DFT results

formula & case & functional & remark & result \\
\hline
bare RuAl (110) substrate & N atom (bonded to 2 Ru and Al of the surface) of reacted NO (split into N (on Al and Ru) and O (on Al and Ru)), coverage 1.00 × 10¹⁴ cm⁻² & RPBE ΔSCF on r²SCAN+rVV10 geometries & its lab check passed, but had no case like this; other products may be lower & N 1s core-level binding energy (CLBE, Fermi-level reference, aligned to one measured peak) 396.97 eV \\
amorphous Si3N4 with 4.3 NH2 and 4.3 NH per nm² & surface N atom (bonded to 3 Si, and to Hf of the adsorbate; 1.5 Å below the adsorbate-free surface's top heavy atom) beside intact adsorbed HfF4, coverage 0.86 per nm² & r²SCAN ΔSCF on r²SCAN+rVV10 geometries & its lab check passed, but had no case like this; one small patch, and a learned potential made the glass; the surface is metastable, as it has a lower form & nitrogen 1s ionisation energy referred to the adsorbate-free surface's vacuum level after calibration against a single measured line 401.87 eV; N 1s chemical shift referenced to the substrate's own N 1s line 0.85 eV; initial-state term of ΔE$_B$(N 1s) relative to the substrate line 1.01 eV; final-state component of the N 1s CLS (referenced to the substrate line) -0.16 eV \\
amorphous HfO2 with 6.7 OH per nm² & N atom (bonded to N and C, and to Hf of the surface) of intact adsorbed benzotriazole, coverage 0.84 per nm² & PBEsol ΔSCF on r²SCAN+rVV10 geometries & its lab check passed, but had no case like this; one small patch, and a learned potential made the glass & nitrogen 1s ionisation energy referred to the adsorbate-free surface's vacuum level after calibration against a single measured line 404.68 eV \\
α-cristobalite SiO2(101) with 4.9 single silanols per nm² & N atom (in C6H19GaN3; bonded to 2 C and Ga; accepting an H bond from O) of reacted Ga(NMe2)3 (turned into C6H19GaN3 (with H from the slab, on O)), coverage 0.61 per nm² & PBEsol ΔSCF on r²SCAN+rVV10 geometries & its lab check passed, but had no case like this; other products may be lower & nitrogen 1s ionisation energy referred to the adsorbate-free surface's vacuum level after calibration against a single measured line 404.52 eV \\
Ir(111), with a quarter layer of O in fcc hollows (2×2) & N atom (in C6H19N3Si; bonded to 2 C and Si, and to Ir of the surface) of reacted SiH(NMe2)3 (rearranged), coverage 0.98 per nm² & r²SCAN ΔSCF on r²SCAN+rVV10 geometries & its lab check passed, but had no case like this; other products may be lower & N 1s core-level binding energy (CLBE, Fermi-level reference, aligned to one measured peak) 399.35 eV \\
bare alpha-Al$_2$O$_3$ (0001) & N atom (in C4H12NSi; bonded to 2 C and Si, and to Al of the surface) of reacted SiH3(NEt2) (split into C4H12NSi (on Al and O) and H (on Al)), coverage 0.73 × 10¹⁴ cm⁻² & PBEsol ΔSCF on r²SCAN+rVV10 geometries & its lab check passed, but had no case like this; other products may be lower & nitrogen 1s ionisation energy referred to the adsorbate-free surface's vacuum level after calibration against a single measured line 404.58 eV \\
bare NiAl (110) substrate & N atom (bonded to H and 2 C, and to Al of the surface) of intact adsorbed HNEtMe, coverage 1.08 × 10¹⁴ cm⁻² & PBEsol ΔSCF on r²SCAN+rVV10 geometries & its lab check passed, but had no case like this & N 1s core-level binding energy (CLBE, Fermi-level reference, aligned to one measured peak) 400.23 eV \\
bare AlN (10-10) substrate & surface N atom (bonded to 3 Al, and to C of the adsorbate; level with the adsorbate-free surface's top heavy atom) beside intact adsorbed C2H4, coverage 1.08 × 10¹⁴ cm⁻² & r²SCAN ΔSCF on r²SCAN+rVV10 geometries & its lab check passed, but had no case like this & nitrogen 1s ionisation energy referred to the adsorbate-free surface's vacuum level after calibration against a single measured line 401.55 eV; N 1s chemical shift referenced to the substrate's own N 1s line 0.44 eV; initial-state term of ΔE$_B$(N 1s) relative to the substrate line 0.03 eV; final-state component of the N 1s CLS (referenced to the substrate line) 0.41 eV \\
bare TiN (100) substrate & surface N atom (bonded to 5 Ti, and to Ru of the adsorbate; 0.1 Å below the adsorbate-free surface's top heavy atom) beside intact adsorbed RuO4, coverage 0.86 × 10¹⁴ cm⁻² & PBEsol ΔSCF on r²SCAN+rVV10 geometries & its lab check passed, but had no case like this; partly dissociated, with a bond stretched by over 18% & N 1s core-level binding energy (CLBE, Fermi-level reference, aligned to one measured peak) 397.69 eV; N 1s chemical shift referenced to the substrate's own N 1s line 0.26 eV \\
Mo(110) (clean surface) & N atom (in C10H24MoN3; bonded to C and Mo, and to 2 Mo of the surface; one of 2 alike) of reacted Mo(NtBu)2(NMe2)2 (split into C10H24MoN3 (on Mo) and C2H6N (on Mo)), coverage 0.65 × 10¹⁴ cm⁻² & PBEsol ΔSCF on r²SCAN+rVV10 geometries & its lab check passed, but had no case like this; other products may be lower & N 1s core-level binding energy (CLBE, Fermi-level reference, aligned to one measured peak) 397.84 eV \\
partially Cl-terminated GaN(0001) (three Cl to every four top Ga atoms) & - & PBEsol ΔSCF on r²SCAN+rVV10 geometries & its lab check passed, but had no case like this; the slab has an unscreened polarization field & binding energy E$_b$ of the 1s level of interior nitrogen approximately 6 Å deep (with respect to the vacuum level, aligned to one measured peak) 403.62 eV \\
H/Ru(0001) (1 ML, fcc hollow) & N atom (in C6H18N3Sn; bonded to 2 C and Sn, and to Ru of the surface) of reacted Sn(NMe2)4 (split into C6H18N3Sn (on Ru) and C2H7N (with H from the slab, with no bond to the surface)), coverage 0.99 × 10¹⁴ cm⁻² & r²SCAN ΔSCF on r²SCAN+rVV10 geometries & its lab check passed, but had no case like this; other products may be lower & N 1s core-level binding energy (CLBE, Fermi-level reference, aligned to one measured peak) 397.51 eV \\
a-InGaZnO$_4$ (6.9 OH/nm²) & N atom (bonded to 2 C and Sn, and to Ga of the surface; one of 2 alike) of intact adsorbed Sn(NMe2)4, coverage 0.86 × 10¹⁴ cm⁻² & PBEsol ΔSCF on r²SCAN+rVV10 geometries & its lab check passed, but had no case like this; one small patch, and a learned potential made the glass; the surface is metastable, as it has a lower form; at best metastable, as a reacted form is lower & nitrogen 1s ionisation energy referred to the adsorbate-free surface's vacuum level after calibration against a single measured line 403.86 eV \\
gaseous tert-butylhydrazine (tBuNHNH2) & N atom (bonded to H, N and C), free molecule & r²SCAN ΔSCF on r²SCAN+rVV10 geometries & - & N 1s CEBE (vs. vacuum, calibrated to one measured line) 405.13 eV; ΔE$_B$(N 1s) relative to N bound to 3 H in NH$_3$(g) -0.39 eV; initial-state contribution to the N 1s core-level shift relative to N bonded to 3 H in gas-phase NH$_3$ 0.77 eV; core-hole screening part of the N 1s CLS relative to N coordinated to 3 H in an isolated NH$_3$ molecule -1.16 eV \\
hydrogen-terminated silicon (111) with one hydrogen atom on each outermost silicon atom & N atom (in F2N; bonded to 2 F, and to Si of the surface) of reacted NF3 (split into F2N (on Si) and F (on Si)), coverage 0.87 × 10¹⁴ cm⁻² & HSE06 ΔSCF on r²SCAN+rVV10 geometries & other products may be lower; less sure, as electrons probably drifted into a level that the hole pulls down & nitrogen 1s ionisation energy referred to the adsorbate-free surface's vacuum level after calibration against a single measured line 406.80 eV \\
Cu(111) (clean surface) & N atom (bonded to H and 2 C) of intact adsorbed imidazole, coverage 1.14 × 10¹⁴ cm⁻² & RPBE ΔSCF on r²SCAN+rVV10 geometries & its lab check passed, but had no case like this; the hole is probably overscreened in this small cell; a charge-transfer final state, so the main line may lie higher & N 1s core-level binding energy (CLBE, Fermi-level reference, aligned to one measured peak) 401.62 eV \\
nitrided 4H-SiC(11-20)/SiO$_2$ stack & N atom (bonded to 3 Si at 1.74 to 1.76 Å; 0.9 Å into the 4H-SiC from the interface) in a stack & r²SCAN ΔSCF on HSE06 geometries & atoms' shifts narrowly missed their lab check; one small model of the interface & nitrogen 1s photoelectron binding energy E$_b$ below the 4H-SiC valence-band top, calibrated to one experimental reference line 396.41 eV \\
clean C54-TiSi$_2$(001) slab & N atom (in C12H29N3Ta; bonded to 2 C and Ta, and to Ti of the surface) of reacted Ta(NtBu)(NEt2)3 (split into C12H29N3Ta (on Si and Ti) and C4H10N (on Si and Ti)), coverage 0.64 × 10¹⁴ cm⁻² & r²SCAN ΔSCF on r²SCAN+rVV10 geometries & its lab check passed, but had no case like this; the thin slab distorts; the surface is metastable, as it has a lower form; other products may be lower & N 1s core-level binding energy (CLBE, Fermi-level reference, aligned to one measured peak) 398.44 eV \\
TiO$_2$(001) (anatase, hydroxylated, terminal OH at 4.7 nm⁻²) & N atom (in C4H12N2Ti; bonded to 2 C and Ti, and to Ti of the surface) of the adsorbed product of the step O-H* + O-Ti(NMe2)3* → (O)2Ti(NMe2)2* + HNMe2 (earlier: Ti(NMe2)4 binds at O-H and loses NMe2 as HNMe2), coverage 0.78 × 10¹⁴ cm⁻² & PBEsol ΔSCF on r²SCAN+rVV10 geometries & its lab check passed, but had no case like this; the real surface's full reconstruction is left out; the product may have lower forms & nitrogen 1s ionisation energy referred to the adsorbate-free surface's vacuum level after calibration against a single measured line 403.76 eV \\
amorphous Si2N2O with 1.7 NH2, 3.4 OH and 3.4 NH per nm² & surface N atom (bonded to 2 H and 2 Si; donating an H bond to N, donating an H bond to O; 2.1 Å below the adsorbate-free surface's top heavy atom) beside reacted hexafluoroacetylacetone (enol) (split into C5HF6O2 (with no bond to the surface) and H (on N)), coverage 0.85 per nm² & r²SCAN ΔSCF on r²SCAN+rVV10 geometries & its lab check passed, but had no case like this; one small patch, and a learned potential made the glass; the surface is metastable, as it has a lower form; other products may be lower & nitrogen 1s ionisation energy referred to the adsorbate-free surface's vacuum level after calibration against a single measured line 404.10 eV; N 1s chemical shift referenced to the substrate's own N 1s line 1.90 eV; initial-state term of ΔE$_B$(N 1s) relative to the substrate line 1.45 eV; final-state component of the N 1s CLS (referenced to the substrate line) 0.45 eV \\
bare NiSi (010) substrate (Pnma axes, b < a, c) & N atom (bonded to 2 C and Si, and to Si of the surface) of intact adsorbed SiH2(NMe2)2, coverage 0.89 × 10¹⁴ cm⁻² & r²SCAN ΔSCF on r²SCAN+rVV10 geometries & its lab check passed, but had no case like this; the thin slab distorts; the surface is metastable, as it has a lower form & N 1s core-level binding energy (CLBE, Fermi-level reference, aligned to one measured peak) 399.96 eV \\
gaseous (cyclopentadienyl)tris(dimethylamido)zirconium (ZrCp(NMe2)3) & N atom (bonded to 2 C and Zr; one of 3 alike), free molecule & HSE06 ΔSCF on r²SCAN+rVV10 geometries & its lab check passed, but lacked some of these elements & N 1s CEBE (vs. vacuum, calibrated to one measured line) 402.88 eV; ΔE$_B$(N 1s) relative to N bound to 3 H in NH$_3$(g) -2.64 eV \\
bare CoSi2(111), ending in a Si-Co-Si trilayer & N atom (in C6H18N3Sn; bonded to 2 C and Sn, and to Si of the surface; one of 2 alike) of reacted Sn(NMe2)4 (split into C6H18N3Sn (on Co and Si) and C2H6N (on Si)), coverage 0.91 per nm² & r²SCAN ΔSCF on r²SCAN+rVV10 geometries & its lab check passed, but had no case like this; other products may be lower & N 1s core-level binding energy (CLBE, Fermi-level reference, aligned to one measured peak) 398.86 eV \\
gaseous methyl isocyanide (CNMe) & N atom (bonded to 2 C), free molecule & HSE06 ΔSCF on r²SCAN+rVV10 geometries & - & N 1s CEBE (vs. vacuum, calibrated to one measured line) 406.64 eV; ΔE$_B$(N 1s) relative to N bound to 3 H in NH$_3$(g) 1.12 eV \\